1. tetragonal Sc4Zr2ZnGaC2 [I4/mmm]: r2SCAN meta-GGA (remark: doubtful: the cell and its end members may not have kept one structure) excess enthalpy over a mechanical mixture of P4/mmm Sc2ZrGaC and P4/mmm Sc2ZrZnC -13.84 meV/atom